| formula | space group | case | method | remark | result |
|---|---|---|---|---|---|
| overall reaction MoBr4(g) + 2 CH3OH(g) → Mo(s) + 2 HCHO(g) + 4 HBr(g) | - | - | r2SCAN+rVV10//rev-vdW-DF2 | this method missed its lab check, putting depositions too far uphill | electronic energy change of the reaction, ΔE 3.89 eV; thermodynamic driving force as ΔG of reaction at 200 °C, each gas at 1 bar 1.52 eV; thermodynamic driving force as ΔG of reaction at 300 °C, each gas at 1 bar 1.15 eV; thermodynamic driving force as ΔG of reaction at 400 °C, each gas at 1 bar 0.78 eV |
| isolated neutral B–Xe diatomic system | - | lowest state found, V(r)/(Z_1Z_2e²/4πε_0r) | scalar-relativistic r2SCAN | not checked against measurements | V(r)/[Z₁Z₂e²/(4πε₀r)] at a separation of 1.6 Å 0.00265; V(r)/[Z₁Z₂e²/(4πε₀r)] at a separation of 1.8 Å 0.00146; V(r)/[Z₁Z₂e²/(4πε₀r)] at a separation of 2 Å 0.000774; V(r)/[Z₁Z₂e²/(4πε₀r)] at a separation of 2.2 Å 0.000393; V(r)/[Z₁Z₂e²/(4πε₀r)] at a separation of 2.4 Å 0.000180; V(r)/[Z₁Z₂e²/(4πε₀r)] at a separation of 2.6 Å 6.41e-05 |
| InGaZnO4 (R3m) with W on 6.25% of the In sites (7.7×10²⁰ cm⁻³) | - | crystal with Ga and Zn in separate layers, periodic array of neutral dopants, at the undoped r2SCAN lattice, site symmetry 3m, no spin-orbit coupling | DFT (r2SCAN) | the same calculation in HSE06 missed its lab check; dopant states pin the Fermi level, so the carrier count is an estimate | theoretical E_g(doped) − E_g(undoped), taken between host-like band edges 0.008 eV |
| gas-phase reaction ZrMeCl3 → ZrCl3 + Me | - | - | a collision-limit estimate on ωB97M-V//PBE0-D3(BJ) | not checked against measurements | log10 of the upper-bound first-order rate constant (s⁻¹) in the high-pressure limit at 200 °C -14.7; log10 of the upper-bound first-order rate constant (s⁻¹) in the high-pressure limit at 300 °C -9.1; log10 of the upper-bound first-order rate constant (s⁻¹) in the high-pressure limit at 400 °C -5.2 |
| InGaZnO4 (amorphous, quench rate = 270 K/ps) | - | In atom (bonded to 5 O at 2.06 to 2.29 Å), quenched, defect-free, sample ID 8 | DFT (r2SCAN) | such values missed their lab check, which had only other elements; a learned potential made the glass | nuclear quadrupole interaction constant C_Q(¹¹⁵In) 194 MHz; electric field gradient asymmetry parameter 0.68 |
| MoCl_ads → Mo_ads + Cl_ads on tetragonal-phase MoSi2(112), Si-terminated | - | - | harmonic transition-state theory on rev-vdW-DF2 | this method missed its lab check on barriers | log10(k_f/s⁻¹) at 200 °C 1.0; log10(k_f/s⁻¹) at 300 °C 2.9; log10(k_f/s⁻¹) at 400 °C 4.3; log₁₀(k_−1/s⁻¹), reverse step, per site with θ = 1 for each reacting adsorbate, T = 300 °C 8.7 |
| interstitial C at the metastable form of the coincidence interface of Al-terminated θ-CuAl2(001) with N-terminated WC-type TaN(0001) | - | one solute atom per 1.08 nm², matched at 3:15 surface cells, rotated by 15°, TaN strained by 0.1% and -3.7% | DFT-PBEsol | the same calculation in r2SCAN missed its lab check; an idealized interface, with no sites tried inside the TaN; the clean interface may be only metastable; a lower structure may exist; the fracture surfaces are metastable; a lower, rearranged form isn't counted; the conductor would break within itself first | change in ideal work of separation per segregant atom, Rice-Wang thermodynamic model, segregant on the CuAl2 fracture surface (negative if embrittling) -0.13 eV |
| 4H-carborundum | P6_3mc | bismuth replacing silicon (Bi_Si), polytype 4H, site Si_h, q = +1, N_def = 1E20 cm^-3, carrier scattering excluded | HSE06 (partly with r2SCAN force constants) + T-matrix and Boltzmann transport | the same calculation in r2SCAN missed its lab check on dopants that give free carriers; from a small supercell, whose images affect the defect strongly | average mass-only phonon-defect scattering rate at 2 THz 5.1 ns⁻¹; average mass-only phonon-defect scattering rate at 3 THz 75 ns⁻¹; average mass-only phonon-defect scattering rate at 4 THz 880 ns⁻¹; average mass-only phonon-defect scattering rate at 6 THz 120 ns⁻¹; average mass-only phonon-defect scattering rate at 8 THz 62 ns⁻¹; average mass-only phonon-defect scattering rate at 12 THz 70 ns⁻¹ |
| fluorine substituting for oxygen in amorphous indium gallium zinc oxide (In:Ga:Zn = 2:3:1) | - | on a fourfold-coordinated O site with Ga (1.86, 2.06 Å) and In (2.20, 2.23 Å) neighbors in the defect-free host | HSE06 (relaxed in HSE06) | a learned potential made the glass; not checked against measurements; one site in one model | reaction energy ΔE for V_O (charge 0) + ½F2 → filled site (charge +1) with E_F at the conduction band minimum (negative if favourable) -4.03 eV; reaction energy ΔE for V_O (charge +2) + ½F2 → filled site (charge +1) with E_F at the conduction band minimum (negative if favourable) -4.54 eV |
| alpha-Al2O3 | R-3c | Cu on Al's site | DFT (r2SCAN) | the spin is unsure | Cu local moment for q = 0 (PAW sphere) 0.97 μB; Cu local moment for q = -1 (PAW sphere) 0.70 μB |
| trisilylamine adsorbed on bare NiSi(010), in the setting Pnma, whose b is the shortest axis | - | coverage 0.89 per nm², intact | r2SCAN+rVV10 | partly dissociated, with a bond stretched by over 18%; the thin slab distorts; the surface is metastable, as it has a lower form; at best metastable, as a reacted form is lower in r2SCAN+rVV10 | shortest Si-Ni bond length between adsorbate and surface 2.21 Å; shortest N-Si bond length between adsorbate and surface 1.89 Å; shortest H-Ni bond length between adsorbate and surface 1.52 Å; largest change in Si-H bond length on adsorption 0.285 Å; largest change in Si-N bond length on adsorption 0.167 Å |
| pristine anatase TiO2(101) | - | ordered monolayer of the sulfonic acid C6H6O3S (R-SO3H → RSO3* + H*, R = phenyl, H* on a surface anion), molecular coverage 2.58 nm⁻², 1 per periodic cell | rev-vdW-DF2 | this kind of calculation missed its lab check; such tilts were far too large | tail-group tilt (from surface normal) 43 deg |